When Nb7Ge [Pm-3] is calculated with DFT (r2SCAN), the magnetic moment is 0.00 μB/atom.
We ran r2SCAN+rVV10 on tetragonal tin difluoride and found that its magnetic moment is 0.00 μB/atom.
When BaN4 [Fmmm] is calculated with DFT (r2SCAN), the magnetic moment is 0.00 μB/atom.
We ran DFT (r2SCAN) on Ba2TiSiP4 [I-4] and found that its magnetic moment is 0.00 μB/atom.
When Ag3GaSiO5 [P3] is calculated with DFT (r2SCAN), the magnetic moment is 0.00 μB/atom.
We ran DFT (r2SCAN) on Y2BO3N [P3m1] and found that its magnetic moment is 0.00 μB/atom.
We ran DFT (r2SCAN) on Ni3Mo2N4 [C2/m] and found that its magnetic moment is 0.00 μB/atom.
We ran DFT (r2SCAN) on MgFeAg2 [Pmma] (remark: the magnetic order is undecided) and found that its magnetic moment is 0.70 μB/atom.
When GdSI [Pmmn] is calculated with r2SCAN+rVV10, the magnetic moment is 0.00 μB/atom.
When Zr2WN4 [P-3c1] is calculated with DFT (r2SCAN), the magnetic moment is 0.00 μB/atom.
We ran DFT (r2SCAN) on V6Mo3C8 [P63/mcm] and found that its magnetic moment is 0.00 μB/atom.
We ran DFT (r2SCAN) on K2RuO2 [I4/mmm] and found that its magnetic moment is 0.00 μB/atom.